Cr3GaC (space group Cmcm), (110) surface, 5.4 Å film
functional: r²SCAN
remark: doubtful
work function Φ: 4.05 eV

(10-11) AlB2-type chromium diboride surface, 3.9 Å film
functional: r²SCAN
work function Φ: 5.17 eV
experimental value: CrB2 (P6/mmm): work function = 3.2 eV (298 K)

rhombohedral Bi3 Se4 (space group R-3m), ultrathin sheet, 2 layers
functional: r2SCAN+D3(BJ)
work function Φ: 4.62 eV

Zr2ZnIn (space group P4/mmm), (110) surface, 4.3 Å film
functional: r2SCAN+D3(BJ)
work function Φ: 3.68 eV